Calculated properties

At the r2SCAN meta-GGA level, CdS (P63mc) (wurtzite structure, in shear on (10-10) along [-12-10], other stresses relaxed) (remark: this method missed its lab check) shows an ideal shear strength (first peak of the true stress) of 2.64 GPa and a ratio of the ideal strength to the shear modulus of 0.161.

According to HSE06 (partly with r²SCAN force constants) + T-matrix and Boltzmann transport, As at the O position in ZnInGaO$_{4}$ (R3m, rhombohedral) (direction-averaged, ordered crystal model, O site in a 1 Ga/3 Zn coordination shell, defect charge q = -1, N$_{def}$ = 1×10^20 cm^-3, phonon-electron scattering omitted) (remark: the same calculation in r2SCAN missed its lab check on dopants that give free carriers; the defect's scattering is probably a little low; the change in the bonds probably reaches beyond the atoms calculated; the real, disordered material conducts heat much less well) has a lattice thermal conductivity at 300 K (free paths limited by boundaries to 20 nm) of 4.66 W/(m K), a lattice thermal conductivity at 300 K (free paths limited by boundaries to 100 nm) of 7.33 W/(m K) and a lattice thermal conductivity at 300 K (free paths limited by boundaries to 1000 nm) of 11.6 W/(m K).

At the ωB97M-V//r²SCAN+rVV10 level, the reaction Zr(HCOO)3* + F* → Zr vacancy + ZrF(HCOO)3(g) at a top Zr atom (originally bonded to 6 F) on (-111)-oriented β-ZrF$_{4}$ surface (in-plane supercell area: 1.80 nm2) (remark: not checked against measurements) shows a desorption energy of the etch product of 3.27 eV.

At the r2SCAN meta-GGA level, interstitial H in zinc-blende ZnSe (charge state +1) shows a Bader charge of Se (one atom 1.5 Å from the defect's centre) of -0.30 e, a Bader charge of Zn (one atom 2.1 Å from the defect's centre) of 0.76 e, a Bader charge of Zn (mean over 3 atoms 3.2 Å from the defect's centre) of 0.80 e, a Bader charge of Se (one atom 3.2 Å from the defect's centre) of -0.79 e, a Bader charge of Se (mean over 2 atoms 3.3 Å from the defect's centre) of -0.79 e and a Bader charge of Se (mean over 6 atoms 4.2 Å from the defect's centre) of -0.80 e.

At the PBEsol ΔSCF on r²SCAN+rVV10 geometries level, a surface N atom (bonded to 2 H and Si, and to Si of the adsorbate; donating an H bond to N; 0.1 Å below the adsorbate-free surface's top heavy atom) beside intact adsorbed SiH2I2 on NH$_{2}$/H-terminated Si(100)-(2×1) (one of each per dimer, all NH$_{2}$ on the same side of the dimer row) (0.85 nm⁻² coverage) (remark: its lab check passed, but had no case like this; at best metastable, as a reacted form is lower) shows a core-level N 1s binding energy (from the vacuum level of the adsorbate-free surface, calibrated to one measured line) of 403.19 eV.

According to DFT-LDA, Pca2_1 Hf$_{0.5}$Zr$_{0.5}$O$_{2}$:(La,Ti) with 12.5% La and 6.25% Ti on the cation sublattice and 3.12% charge-compensating V_O on the O sublattice (fully relaxed Hf$_{13}$Zr$_{13}$La$_{4}$Ti$_{2}$O$_{62}$ supercell, one special quasi-random structure) (remark: not checked against measurements; the polar phase is strongly distorted) has a Hill bulk modulus of 179 GPa and a Hill shear modulus of 79 GPa.

According to PBEsol ΔSCF on r²SCAN+rVV10 geometries, a C atom (in C3H7O; bonded to 3 H and C; C-C 1.51 Å) of reacted iPrOH (split into C3H7O (on Si) and H (on N)) on bare (0001) face of beta-Si$_{3}$N$_{4}$ (0.67 nm⁻² coverage) (remark: not checked against measurements; the surface is metastable, as it has a lower form; other products may be lower) has a core-level C 1s binding-energy shift (relative to C bonded to 3 H and C in gaseous iPrOH, a mean over 2 such atoms) of -1.19 eV.

At the HSE06 on r²SCAN geometries level, a Zn atom (bonded to 5 O and 1 H; to 6 O without the defect; 2.17 Å from the defect) at interstitial H (charge -1; as H on metal; nearest metals Ga at 1.5 Å, Zn at 2.2 Å, Ga at 2.7 Å, Ga at 3.0 Å and Ga at 3.3 Å) in amorphous Ga-Zn-O with Ga:Zn = 5:1 (remark: such values missed their lab check; a learned potential made the glass; usually not the lowest form at this charge; includes a lasting rearrangement of the glass; the sign means little, as η is near 1) shows a quadrupole coupling C_Q of ⁶⁷Zn of -13.6 MHz.

According to DFT (PBEsol), diffusion of the pair of substitutional Cu and a vacancy on Rh sites along the Σ5 (310)[001] symmetric tilt grain boundary in CsCl-type RhAl (remark: not checked against measurements) has a segregation energy from the same defect in bulk RhAl (negative if bound) of -1.34 eV.

At the transition-state theory with Eckart tunneling on CCSD(T)//ωB97X-D3(BJ) level, the bimolecular gas-phase abstraction step OH + Nb(CH$_{3}$)$_{3}$Cl$_{2}$ → H$_{2}$O + Nb(CH$_{2}$)(CH$_{3}$)$_{2}$Cl$_{2}$ (remark: not checked against measurements; its basis overbinds saddles with such heavy atoms, so the barrier is probably too low) shows a log10 of the rate constant in cm³ molecule⁻¹ s⁻¹ (100 °C, high-pressure limit) of -12.6, a log10 of the rate constant in cm³ molecule⁻¹ s⁻¹ (200 °C, high-pressure limit) of -12.5, a log10 of the rate constant in cm³ molecule⁻¹ s⁻¹ (300 °C, high-pressure limit) of -12.4 and a log10 of the rate constant in cm³ molecule⁻¹ s⁻¹ (400 °C, high-pressure limit) of -12.3.

At the ωB97M-V//ωB97X-D3(BJ) level, the gas-phase protolysis Pt(CH3)3Cp + HBr → Pt(CH3)2CpBr + CH4 (remark: this method missed its lab check on activation energies) shows a transition-state enthalpy at 298 K (relative to the separated reactants, singlet path, step 2 of 2) of 94.3 kJ/mol.

According to PBEsol (partly with r²SCAN force constants) + T-matrix and Boltzmann transport, Co at a substitutional site in cubic diamond (C) (1 × 10^20 defects per cm^3, each with charge -2 and 3 unpaired electrons, no phonon scattering by free carriers) (remark: the same calculation in r2SCAN missed its lab check on dopants that give free carriers; leaves out scattering by the defect's spin or reorientation; from a small supercell, whose images affect the defect strongly) has a lattice thermal conductivity at 200 K of 990 W/(m K), a lattice thermal conductivity at 400 K of 493 W/(m K) and a lattice thermal conductivity at 600 K of 416 W/(m K).

According to r²SCAN ΔSCF on r²SCAN+rVV10 geometries, an F atom (bonded to 3 Mg of the surface; accepting an H bond from O) of reacted CF2 (split into CHFO (with OH from the slab, with no bond to the surface) and F (on Mg)) on (111) facet of MgO, hydroxylated to 13.1 bridging OH per nm² (1.09 nm⁻² coverage) (remark: not checked against measurements; other products may be lower) has a core-level F 1s binding-energy shift (relative to F bonded to C in gaseous CF2) of -6.75 eV, an initial-state part of the F 1s shift (relative to F bonded to C in gaseous CF2) of -5.06 eV and a final-state (screening) part of the F 1s shift (relative to F bonded to C in gaseous CF2) of -1.69 eV.

According to ωB97X-D3(BJ), the pre-reaction complex of the gas-phase protolysis NbF$_{2}$I$_{3}$ + HI → NbFI$_{4}$ + HF (total electron spin 0) has a H-F distance (bond that the reaction forms) of 3.98 Å and a H-F Mayer bond order (bond that the reaction forms) of 0.00.

At the RPBE on rescaled r²SCAN geometries level, an unsupported 1.19-nm-thick nanosheet with (101) faces, made of MoSi$_{2}$ (I4/mmm, tetragonal) (12 atomic layers, Si termination top and bottom, bulk-truncated d$_{12}$(Si–Mo) = 0.99 Å, ordered H adatoms (7.4 nm⁻²) on the top face only, 300 K, I ∥ [1-1-1]) (remark: not checked against measurements) shows a ballistic conductance per width (Fermi level shifted by -0.2 eV) of 4.11 G₀/nm, a ballistic conductance per width (Fermi level shifted by -0.1 eV) of 4.28 G₀/nm, a ballistic conductance per width (Fermi level shifted by +0.1 eV) of 4.17 G₀/nm and a ballistic conductance per width (Fermi level shifted by +0.2 eV) of 4.02 G₀/nm.

At the rev-vdW-DF2//r²SCAN+rVV10 level, the reaction N-H* + N-Ta(NH2)4* → (N)2Ta(NH2)3* + NH3 (condensation; following N-H* + TaCl5 → N-TaCl4* + HCl and then N-TaCl4* + NH3 → N-TaCl3(NH2)* + HCl and then N-TaCl3(NH2)* + NH3 → N-TaCl2(NH2)2* + HCl and then N-TaCl2(NH2)2* + NH3 → N-TaCl(NH2)3* + HCl and then N-TaCl(NH2)3* + NH3 → N-Ta(NH2)4* + HCl; the grafted Ta is bonded to one N of the surface) on NH$_{2}$- and H-covered AlN(10-10), each outermost Al bearing one NH$_{2}$ and each outermost N one H (0.93 nm² simulation cell) (remark: not checked against measurements; a surface group had already gained or lost an atom, unlike in the equation; the initial surface has a lower form; the starting fragment isn't quite the equation's) shows a reaction energy (to the separated products) of 0.90 eV, a reaction energy (to the separated products, at the best site found) of 0.06 eV and a reaction energy (to the adsorbed products, before desorption) of 0.00 eV.

According to r2SCAN meta-GGA, the vacancy–C complex (V$_{B}$–C$_{As}$) in zinc-blende BAs (charge -1, C3v symmetry, local vibrational mode: the 3rd highest of 5, mostly of atoms other than the defect's C, in a phonon gap) (remark: its lab check passed, but had no case like this; the ground state's spin is unsure; another spin is lower in r2SCAN) has a harmonic wavenumber of 542 cm-1 and a harmonic wavenumber (64-site cell, one k-point) of 539 cm-1.

At the r²SCAN+rVV10 level, the band of the symmetric Rh-F stretch of F bonded to three Rh (one mode per cell) at the reacting site before the step F* + BF2* → BF3 (earlier: BF3 dissociates at its bond to F) on bare Rh(111) (1.0 nm² cell) (remark: not checked against measurements) shows an infrared intensity (per cell, field normal to the surface) of 4.4 km/mol.

At the RPBE on r²SCAN geometries level, Si substituting for Ta in amorphous Ir$_{45}$Ta$_{55}$ (averaged over sites) (remark: not checked against measurements; a learned potential made the glass; only 2 sites gave a value; sites were chosen for an easy hop of the host's atom) shows a binding energy to a neighbouring Ta vacancy (positive if they attract) of -0.64 eV and a barrier to hop into a neighbouring Ta vacancy of 0.56 eV.

At the LAK on r²SCAN geometries level, a Ga atom (bonded to 4 O; 2.29 Å from the defect) at an O vacancy holding one H (charge -1; as H on metal; the missing O was bonded to 2 In and 1 Ga; nearest metals Ga at 1.5 Å, In at 1.8 Å, In at 2.3 Å, Ga at 3.0 Å and Ga at 3.3 Å) in amorphous In-Ga-O with In:Ga = 1:1 (remark: such values missed their lab check; a learned potential made the glass; it may ionize in a larger cell; metals trap two of the electrons, and in HSE06 such forms are almost never as stable as charge +1) shows a quadrupole coupling C_Q of ⁷¹Ga of 8.1 MHz.

At the HSE06 on r²SCAN geometries level, cleavage through a sheet of Sc on Al sites in the (01-12) plane of Al2O3 (R-3c) (corundum-type structure, 2.05 Sc per nm² or 1 per 2 primitive cells of the plane, neutral cell, cut between atomic planes 1.35 Å apart, with O outermost on both sides) (remark: not checked against measurements; may depend on the slab's thickness) shows a change in the relaxed work of separation per Sc atom (its segregation energy from the crystal to the new surface, negative if it embrittles) of -0.93 eV, a relative change in the relaxed work of separation (from the pure crystal's) of -8.4 % and a relaxed work of separation (both faces together) of 3.33 J/m².

At the transition-state theory on r²SCAN+rVV10 level, the reaction AsH2C(CH3)3(g) → AsHC(CH3)3* + H* (dissociative adsorption) at the two atoms of one dimer (bare As and bare As) on clean InAs(001) β2(2×4) (upper dimer, 2.96 nm² supercell) (remark: this method missed its lab check on barriers; the adsorbed state is at another site) shows a log10 of the rate constant of crossing the barrier in s⁻¹ (from the adsorbed state, 400 °C) of 2.5, a log10 of the rate constant of crossing the barrier in s⁻¹ (from the adsorbed state, 550 °C) of 4.4 and a log10 of the rate constant of crossing the barrier in s⁻¹ (from the adsorbed state, 700 °C) of 5.7.

At the ωB97M-V/SMD//B3LYP-D4 level, the aqueous cleavage of the Si-O bond of Si(CH3)(OH)2-OSi(OH)3 (a cluster model of a low-k organosilicate) by F⁻ with NH4⁺ (3 further explicit waters, etchant at 1 mol/L, its parts already together, associative path) (remark: this method missed its lab check) shows a Gibbs energy of the reactant complex relative to the separated reactants (25 °C) of 4.0 kJ/mol, a Gibbs energy of the first transition state relative to the separated reactants (Si-F forms, 25 °C) of 48.8 kJ/mol, a Gibbs energy of the intermediate relative to the separated reactants (adduct, 25 °C) of 39.9 kJ/mol, a Gibbs energy of the second transition state relative to the separated reactants (Si-O breaks, 25 °C) of 58.3 kJ/mol and a Gibbs energy of the product complex relative to the separated reactants (25 °C) of 30.9 kJ/mol.

According to PBE0-D3(BJ)//ωB97X-D3(BJ), the gas-phase ion-pair formation e⁻ + Sn(hmds)(OH) → Sn(hmds)⁺ + OH⁻ + e⁻ (hmds: bis(trimethylsilyl)amido) (remark: not checked against measurements) has a thermochemical threshold energy at 0 K of 7.99 eV.